Simulation summary

polar orthorhombic (Pca21) ZrO2 with La on 12.5% of the cation sites and compensating vacancies on 3.12% of the O sites, clamped to the polar phase's (001) plane at 0% biaxial strain, in its own lowest orientation, one quasi-random Zr28La4O62 cell; DFT (PBEsol) (remark: not checked against measurements; the best-oriented polar phase is strongly distorted); shortest edge of the pseudocubic cell: 5.127 Å; middle edge of the pseudocubic cell: 5.181 Å; longest edge of the pseudocubic cell: 5.257 Å
Pca2₁ Hf0.5Zr0.5O2 with an uncompensated oxygen-vacancy concentration of 1.56% of the O sublattice, clamped to the polar phase's (111) plane at 0% biaxial strain, in its own lowest orientation, one quasi-random Hf16Zr16O63 cell; DFT-LDA (remark: not checked against measurements); shortest edge of the pseudocubic cell: 5.000 Å; middle edge of the pseudocubic cell: 5.004 Å; longest edge of the pseudocubic cell: 5.196 Å
polar orthorhombic (Pca21) HfO2 with Y on 6.25% of the cation sites and compensating vacancies on 1.56% of the O sites, clamped to the polar phase's (111) plane at -2% biaxial strain, in its own lowest orientation, one quasi-random Hf30Y2O63 cell; r2SCAN meta-GGA (remark: not checked against measurements); shortest edge of the pseudocubic cell: 5.023 Å; middle edge of the pseudocubic cell: 5.057 Å; longest edge of the pseudocubic cell: 5.211 Å
HfO2:La,H (Pbcn, La cation fraction 6.25%, H anion fraction 3.12%), stress-free, one quasi-random Hf30La2O62H2 cell; DFT (PBEsol) (remark: not checked against measurements); shortest edge of the pseudocubic cell: 4.958 Å; middle edge of the pseudocubic cell: 5.209 Å; longest edge of the pseudocubic cell: 5.697 Å
antipolar o-phase of ZrO2 with space group P 2_1/b 2_1/c 2_1/a (Pbca), clamped to the polar phase's (101) plane at 0% biaxial strain, in its own lowest orientation; DFT-LDA (remark: not checked against measurements); shortest edge of the pseudocubic cell: 5.016 Å; middle edge of the pseudocubic cell: 5.026 Å; longest edge of the pseudocubic cell: 5.203 Å
antipolar orthorhombic (Pbca) HfO2 co-doped with 6.25 cat.% Ba and 12.5 cat.% Nb, stress-free, one quasi-random Hf26Nb4Ba2O64 cell; r2SCAN meta-GGA (remark: not checked against measurements); shortest edge of the pseudocubic cell: 5.041 Å; middle edge of the pseudocubic cell: 5.103 Å; longest edge of the pseudocubic cell: 5.266 Å
vacancy-containing ZrO2, antipolar o-phase (Pbca), 1.56% of O lattice sites unoccupied without compensation, clamped to the polar phase's (111) plane at 0% biaxial strain, in its own lowest orientation, Zr32O63 cell; DFT-LDA (remark: not checked against measurements); shortest edge of the pseudocubic cell: 4.998 Å; middle edge of the pseudocubic cell: 5.020 Å; longest edge of the pseudocubic cell: 5.213 Å
(La, V)-codoped t-HfO2 (P42/nmc) with dopants on 9.38% and 9.38% of cation sites, respectively, stress-free, one quasi-random Hf26La3V3O64 cell; HSE06 hybrid DFT (remark: not checked against measurements; the tetragonal cell is distorted, and is tetragonal only on average); shortest edge of the pseudocubic cell: 5.125 Å; middle edge of the pseudocubic cell: 5.147 Å; longest edge of the pseudocubic cell: 5.233 Å